Compound & Space group & Case & expt. & Method & WF [eV] \\
\hline
LaOs₂Si₂ & I4/mmm & (100) face, 8.4 Å slab & - & r2SCAN+rVV10 & 4.32 \\
IrO₂ & - & (100)-oriented film, approximately 11 Å thick, with Se on the outermost O sites & - & PBEsol & 4.99 \\
NiGe & - & (010)-oriented film, approximately 10 Å thick, with Pt on the outermost Ni sites & - & r2SCAN & 4.99 \\
WMo₂ & Fmmm & (001) face, 20.0 Å slab & - & PBEsol & 4.63 \\
Lu3Pt2NiBi3 & Imm2 & (010) surface, 6.9 Å film & - & PBEsol & 3.96 \\
fcc Ni & - & (111) face, 4.1 Å slab & work function = 5.22 eV (fcc, single crystal, (111) face, thermionic emission) & PBE & 5.04 \\
CsCl-type LiAg & Pm-3m & (110) face, 13.4 Å slab & - & PBE & 3.47 \\
TlGaSeTe & P-3m1 & ultrathin sheet, 2L & - & r2SCAN+rVV10 & 4.63 \\
NbMoSe₄ & Cm & ultrathin sheet, 2L & - & LDA & 5.80 \\
Ta₃WMo₂ & Amm2 & (010) face, 8.0 Å slab & - & PBEsol & 4.03 \\
ordered Hf₀.₅Ti₀.₅Ge & P2₁/m & (010) face, 5.7 Å slab & - & PBEsol & 3.95 \\
LiSc & P4/nmm & (100) face, 8.0 Å slab & - & BLYP & 1.96 \\